First-principles data

Within r2SCAN, an O atom (bonded to 2 In and 1 Zn; 2.73 Å from the defect) at interstitial H (charge -1; as H on metal; nearest metals Zn at 1.6 Å, Zn at 2.6 Å, Ga at 2.7 Å, Zn at 3.1 Å and In at 3.1 Å) in InGaZnO4 (amorphous, low density, 5.24 g/cm³) (remark: not checked against measurements; a learned potential made the glass; usually not the lowest form at this charge; without the cell's charged background, about 0.2 eV higher per unit of positive charge; with the core hole its sign may differ) is found to have a ΔEB(O 1s, initial state) with respect to the pristine-film O average of -0.05 eV and an initial-state chemical shift of the O 1s XPS binding energy from the same atom's defect-free value of -0.24 eV.